Computed values

Q: What does r2SCAN meta-GGA give for a Zn atom (bonded to 4 O; 3.52 Å from the defect) at an O vacancy holding two H (charge 0; as two H on metals; the missing O was bonded to 1 In, 1 Ga and 2 Zn; nearest metals In at 2.1 Å, Zn at 2.1 Å, Zn at 2.1 Å, Ga at 2.5 Å and Zn at 3.4 Å) in amorphous In-Ga-Zn-O (In:Ga:Zn = 1:1:2) (remark: such values missed their lab check; a learned potential made the glass; the sign means little, as η is near 1)?
A: The zinc-67 quadrupolar coupling C_Q is -18.6 MHz and the EFG tensor asymmetry is 0.93.

Q: What does harmonic transition-state theory on optB88-vdW//rev-vdW-DF2 give for the dissociation of adsorbed Co(CH₂CHCH₂)(CO)₃ into adsorbed Co(CH₂CHCH₂)(CO)₂ and CO on Si-terminated CoSi₂(111) with 8.1 preadsorbed Cl atoms per nm² (1.49 nm² cell) (remark: the same calculation in rev-vdW-DF2 missed its lab check on clean surfaces' barriers; the layer rearranges into a higher form than its reference, and a lower one may exist; the barrier may be far too high, as the top wasn't joined to the reactant; any barrier to entering the layer is left out; no saddle, as the path falls straight to the products; may be too fast, as any rise to the separated fragments isn't counted)?
A: The log10 γ (reaction probability per gas-phase collision with the surface, no blocking by the layer, 300 °C) is -4.3.

Task: estimate the HSE06 on r2SCAN geometries result for InSb (space group F-43m) doped with 4.5×10²⁰ cm⁻³ Cd occupying 3.12% of the In sublattice (periodic array of neutral dopants, at the undoped r2SCAN+rVV10 lattice, no spin-orbit coupling) (remark: not checked against measurements).
Answer: hole Fermi energy measured down from the top of the valence band 0.201 eV and depth of the Fermi level below the CBM 0.510 eV

Task: estimate the transition-state theory with Eckart tunneling on ωB97M-V//ωB97X-D3(BJ) result for the gas-phase addition Mo((CH3)3CN)2Cl2 + SiH4 → Mo((CH3)3CNH)((CH3)3CN)(SiH3)Cl2 (remark: not checked against measurements; may be far slower at low pressure).
Answer: log10(k_∞/k_coll) at 100 °C -21.7, log10(k_∞/k_coll) at 200 °C -18.2, log10(k_∞/k_coll) at 300 °C -15.8 and log10(k_∞/k_coll) at 400 °C -14.1

Q: What does r2SCAN meta-GGA give for grain boundary diffusion of Ga along the Σ5 (210)[001] symmetric tilt grain boundary in fcc Cu (remark: this method missed its lab check)?
A: The E_m of the Ga–vacancy complex on Cu sites, ∥ [001] is 0.51 eV, the E_m of the Ga–vacancy complex on Cu sites, ∥ [12̄0] is 0.53 eV and the Ga interstitial(cy) migration barrier along [001] is 0.66 eV.

Q: What does rev-vdW-DF2 give for *H₂O₂ → *OOH + *H on PF₃*-precovered Rh(111), 3.0 PF₃* nm⁻² (1.01 nm² cell) (remark: this method missed its lab check on clean surfaces' barriers; only an estimate, as no saddle converged; the clean surface's value is doubtful; further bonds break past the saddle)?
A: The transition-state energy relative to that on the clean surface, both referenced to the gas phase is -0.03 eV.

Q: What does binary-encounter-Bethe (BEB) theory on G0W0 levels//ωB97X-D3(BJ) give for gaseous SiCl3(OH) (name: trichloro(hydroxy)silane) (remark: not checked against measurements)?
A: The electron-impact total ionization cross section (TICS) at 200 eV is 10.8 Å², the electron-impact total ionization cross section (TICS) at 500 eV is 6.25 Å² and the electron-impact total ionization cross section (TICS) at 1000 eV is 3.77 Å².

Q: What does r2SCAN with HSE06 band edges give for Bᵢ in InAl₃P₄ [#215] (an ordered alloy, in the growth that favours it most, with chemical potentials relative to the elements of -0.25 eV for B) (remark: a lower state may be missing; an unsure finite-size correction; not checked against measurements)?
A: The formation energy in the +3 charge state with the Fermi level at the valence band maximum is 1.58 eV.

Task: estimate the HSE06 (relaxed in HSE06) result for H interstitial in an amorphous In-Si mixed oxide (In:Si = 5:1 by moles of metal) (155-atom sample no. 2, Fermi level at the conduction band minimum, against ½H2) (remark: a learned potential made the glass; the activation energy is too high, to judge by measurements on In-Ga-Zn oxides).
Answer: formation plus migration energy for long-range diffusion, from the lowest-energy site, charge state +1 -0.14 eV

Task: estimate the r2SCAN+rVV10 result for a freestanding rutile-type GeO₂ (P42/mnm) nanosheet with (101) faces and a thickness of 6 cation layers (2×1 cell, with 2 × (O replaced by NH) on each face per 46 Å² cell) (remark: not checked against measurements).
Answer: surface energy σ (mean of both faces, relative to the crystal and free NH3 and H2O at 0 K) 1.92 J m⁻², ΔE vs. bulk rutile (P42/mnm) and free NH₃, H₂O, 0 K 462.1 meV per cation and ΔE_rxn of the bare slab with NH₃, evolving H₂O, per O exchanged for NH (negative if exothermic) -0.212 eV

Task: estimate the DD-PBE0 on HSE06 geometries result for a nearest-neighbor In_{Si}–C_{Si} pair in diamond cubic Si (charge 0, spin 1/2, about Cs symmetry, nucleus: Si with 3 Si at 2.32 to 2.34 Å and 1 In at 2.61 Å, with the most spin, mean of 2 alike) (remark: the cell is far too small for this state; the isotropic part lacks core polarization).
Answer: ²⁹Si a_iso -11.1 MHz and ²⁹Si anisotropic HFCC A_aniso (A∥ = A_iso + 2A_aniso) -9.13 MHz

Task: estimate the HSE06 ΔSCF on r2SCAN+rVV10 geometries result for an O atom (bonded to C, and to Zn of the surface) of intact adsorbed HCOOH on unfunctionalized (101̄0) face of ZnO in the wurtzite structure (coverage 0.75 per nm²) (remark: not checked against measurements; at best metastable, as a reacted form is lower).
Answer: ΔBE(O 1s) vs. O bonded to C in HCOOH(g) -2.88 eV

Q: What does r2SCAN+rVV10 on r2SCAN geometries give for mode I cleavage on (001) in Mo₂C [#60] (ζ-Fe2N-type structure, axes a < c < b, a cut that shares one atomic plane's atoms between the two sides, with C outermost on both sides) (remark: not checked against measurements)?
A: The Griffith work of fracture after relaxation in a 1×1 in-plane cell (both fracture surfaces together) is 7.25 J m⁻².

Task: estimate the DFT (PBEsol) result for randomly placed I atoms on Ru sites in Ru [P63/mmc] (3.1 per 100 lattice sites).
Answer: closest I···I contact 3.00 Å, minimum I–Ru nearest-neighbor distance 2.54 Å and closest Ru···Ru contact 2.53 Å

Q: What does HSE06 hybrid DFT give for Cl on O's site next to Mg on Zr's site in monoclinic ZrO2 [P21/c] (charge 0, spin 1/2, on the O site with 3 Zr at a mean 2.09 Å, about C1 symmetry, nucleus: O with 3 Zr at 2.06 to 2.17 Å, 2.56 Å from the atom with the most spin) (remark: this charge is never the stable one; the sign means little, as η is near 1)?
A: The C_Q(¹⁷O) is 0.99 MHz and the asymmetry parameter of the electric-field-gradient (EFG) tensor is 0.98.

Task: estimate the PBEsol on r2SCAN geometries result for vacancy-assisted diffusion of substitutional Be on N sites in TiAlN₂ [#141] (an ordered alloy) (remark: the same calculation in r2SCAN missed its lab check; diffusion in real samples may be far faster).
Answer: activation energy of diffusion with equilibrium vacancies, referenced to N₂ 5.40 eV

Task: estimate the rev-vdW-DF2 result for the reaction OH* → H* + O* on Ru/Si-terminated CsCl-type RuSi(110) precovered with 10.3 O per nm² (0.97 nm² cell) (remark: this method missed its lab check on clean surfaces' barriers; the surface itself rearranges; the layer rearranges into a lower form than its reference; the layer has a lower arrangement that the search missed; counts from the reactant's rearranged layer; may include a further rebuilding of the surface; the barrier may be too low, as DFT didn't follow the whole path).
Answer: reaction barrier measured from the adsorbed reactant 1.19 eV

Q: What does HSE06 on r2SCAN geometries give for a Zn atom (bonded to 4 O; 3.89 Å from the defect) at an O vacancy holding one H (charge -1; as H on metal; the missing O was bonded to 2 In and 1 Ga; nearest metals Ga at 1.6 Å, In at 1.7 Å, In at 2.4 Å, Zn at 3.3 Å and Zn at 3.7 Å) in amorphous In-Ga-Zn-O (In:Ga:Zn = 5:1:6) (remark: such values missed their lab check; a learned potential made the glass; it may ionize in a larger cell; metals trap two of the electrons, and in HSE06 such forms are almost never as stable as charge +1)?
A: The zinc-67 quadrupolar coupling C_Q is -24.8 MHz.

Q: What does r2SCAN+rVV10 give for ZB AlN:Mg (Mg on 12.5% of cation sites, compensating V_N on 4.17% of N sites) (stress-free, one quasi-random Al42Mg6N46 cell) (remark: not checked against measurements)?
A: The a-axis length is 4.421 Å.

Q: What does r2SCAN meta-GGA give for an O atom (bonded to 3 Ga; 3.39 Å from the defect) at interstitial H (charge +1; as a hydroxyl; nearest metals Ga at 2.4 Å, Ga at 2.5 Å, Ga at 2.6 Å, Ga at 2.8 Å and Ga at 3.1 Å) in amorphous In-Ga oxide (In:Ga = 1:5) (remark: not checked against measurements; a learned potential made the glass; includes a lasting rearrangement of the glass; without the cell's charged background, about 0.2 eV higher per unit of positive charge; with the core hole its sign may differ)?
A: The O 1s BE shift (initial state only) vs. mean O BE of the defect-free film is -0.01 eV and the initial-state chemical shift of the O 1s XPS binding energy from the same atom's defect-free value is -0.33 eV.

Q: What does PBEsol ΔSCF on r2SCAN+rVV10 geometries give for an Al atom (bonded to 3 H and N, and to O of the surface) of intact adsorbed AlH3(NEtMe2) on hydroxyl-covered (0001) face of alpha-Al₂O₃ bearing 15.3 bridged OH groups per square nanometre (coverage 0.73 per nm²) (remark: its lab check passed, but had no case like this; its calibration, in a metal, may not carry over)?
A: The E_B(Al 2p3/2) (adsorbate-free surface E_vac = 0, calibrated to one experimental line) is 77.26 eV.

Q: What does PBEsol ΔSCF on r2SCAN geometries give for a nearest-neighbor Nb_{Hf}–C_{O} pair in baddeleyite-type HfO₂ (charge +3, on the O site with 3 Hf at 2.04 to 2.14 Å, atom: Nb with 6 O at 1.96 to 2.29 Å and 1 C at 2.02 Å, part of the defect) (remark: such values missed their lab check, which had only other elements)?
A: The Nb 3d core-level binding energy shift relative to substitutional Nb on the Hf site in charge state +1 is -0.39 eV.

Task: estimate the ωB97M-V/SMD//B3LYP-D4 result for the aqueous oxidation of the Ge-H bond of GeH2(GeH3)-H (a cluster model of germanium) by ClO⁻ (3 further explicit waters, etchant at 1 mol/L, one-step oxidation) (remark: this method missed its lab check; B3LYP-D4 and ωB97M-V disagree, so the saddle may be misplaced; only the oxidant's O transfer was searched, and its Cl transfer may be much faster; ωB97M-V's barriers for Ge and SiGe are far above those from measured etch rates).
Answer: ΔG‡ at 25 °C (maximum rise in G from the reactants or any prior minimum) 133.8 kJ mol⁻¹, log₁₀(k_TST/s⁻¹) per bond (25 °C, [etchant] = 1 M) -10.7 and Eyring log(k_2/M⁻¹ s⁻¹) per bond at 25 °C and infinite dilution -10.7

Q: What does r2SCAN meta-GGA give for LaCu2Si2 [I4/mmm] (remark: not checked against measurements)?
A: The resistivity–mean free path product for transport along a, constant-λ approximation is 16.3 ×10⁻¹⁶ Ω m², the (ρ₀λ)_c, constant mean free path is 13.5 ×10⁻¹⁶ Ω m² and the (ρ₀λ)_avg, average over transport directions, constant mean free path is 15.2 ×10⁻¹⁶ Ω m².

Task: estimate the r2SCAN on HSE06 geometries result for Mn_{Hf} in HfSiO₄ [#141] (charge +2, spin 5/2, about Cs symmetry, nucleus: Si with 4 O at 1.60 to 1.64 Å, 3.51 Å from the atom with the most spin) (remark: the isotropic part lacks core polarization).
Answer: ²⁹Si a_iso 9.15 MHz and ²⁹Si anisotropic HFCC A_aniso (A∥ = A_iso + 2A_aniso) 0.30 MHz

Q: What does r2SCAN meta-GGA give for an H-decorated O vacancy near the Al₂O₃ interface on the Ga-terminated GaAs(001) surface (0.1 Å into the amorphous Al2O3 from interface 1, the upper cation-terminated (001) face of GaAs against Al2O3) (remark: one site in one model; includes a wider rearrangement of the stack; a lower structure may be missing; its depth differs with its charge; not checked against measurements)?
A: The H binding energy E_b (free-atom reference, E_F at the GaAs VBM, positive = bound) is 2.49 eV and the BE w.r.t. free H atom (positive = bound, midgap E_F in GaAs) is 2.06 eV.

Task: estimate the optB88-vdW//rev-vdW-DF2 result for AlH(CH₃)₂* → AlH(CH₃)* + CH₃* on the (110) face of IrAl, Al/Ir-terminated, with 2.9 CH₂CHCH₂ nm⁻² preadsorbed (1.02 nm² cell) (remark: this method puts whole depositions too far uphill; a bond is so stretched that an adsorbate may be little more than its pieces).
Answer: Δ_rE for separately adsorbed species -0.06 eV

Task: estimate the r2SCAN+rVV10 result for lanthanum substituted on the hafnium site at the 180° domain wall on (010) in ferroelectric Pca2_1 HfO₂ (with the tetragonal pattern reversed and the polar layers in register, which is locally Pbca, at +1% biaxial strain across the polar axis, charge -1, defect at (0, 0, 0) of the non-polar parent's cell, one defect per 53 Å² of wall).
Answer: distance from La to its nearest bonded neighbor at the lowest-energy domain-wall site 2.25 Å, QTAIM (Bader) net charge of La at its lowest-energy position at the domain wall 2.14 e, smallest La bond length, lower-energy domain 2.24 Å and Bader charge of La in its preferred domain 2.14 e

Task: estimate the G0W0@ωB97X-D3(BJ)//ωB97X-D3(BJ) result for gaseous RhCp(PH3) (name: (cyclopentadienyl)(phosphine)rhodium) (remark: not checked against measurements; a ground state's spin is unsure).
Answer: electron binding energy of occupied level 19, numbered downward from the highest with degenerate levels taken together 17.3 eV, electron binding energy of occupied level 20, numbered downward from the highest with degenerate levels taken together 17.7 eV, electron binding energy of occupied level 21, numbered downward from the highest with degenerate levels taken together 21.2 eV, electron binding energy of occupied level 22, numbered downward from the highest with degenerate levels taken together 22.2 eV and electron binding energy of occupied level 23, numbered downward from the highest with degenerate levels taken together 26.6 eV

Task: estimate the transition-state theory on r2SCAN+rVV10 result for one Kr atom in organosilicate glass (SiCOH) with one methyl group to each Si (modelled as Si22C22O33H66) (at one cell's bottleneck, centred 1.68 Å from the nearest atom of the undisturbed glass, closest contact Kr to H 2.71 Å) (remark: not checked against measurements; the glass is a bond-switching model; the gas only turns or shifts at the saddle; the top is approximate, as no saddle converged; uncertain by an order of magnitude or more; a real film may be far more permeable).
Answer: log10 P at 25 °C for that cell (dilute-gas permeability P in mol/(m·s·Pa)) -20.3, log10 P at 200 °C for that cell (dilute-gas permeability P in mol/(m·s·Pa)) -17.9 and log10 P at 400 °C for that cell (dilute-gas permeability P in mol/(m·s·Pa)) -16.7

Task: estimate the RPBE on rescaled r2SCAN geometries result for a single O atom inserted into amorphous Ti₄₂Si₈N₅₀ (in one cell, at the most stable site, with nearby atoms Si 1.67, Ti 2.08, Ti 2.23 Å away, without zero-point energy) (remark: not checked against measurements; the glass itself settled at a site, which makes this unsure; a most stable site has a host atom moved to another place, and a lower one may have been missed; a learned potential made the glass).
Answer: incorporation energy per atom at the most stable site (triplet O₂ gas reference) -4.37 eV

Q: What does ωB97M-V/SMD//B3LYP-D4 with no outer waters give for [Cu(CN)₂(H₂O)]⁻ dissolved in water (T-shaped, singlet, ligand bound by 2 C; ligand, in any protonation state: cyanide)?
A: The ε_HOMO is -8.971 eV, the LUMO energy level (E_LUMO, potentially a diffuse state) is 1.038 eV, the implicit solvation energy is -223.1 kJ mol⁻¹ and the dipole moment (origin at the center of mass) is 6.51 D.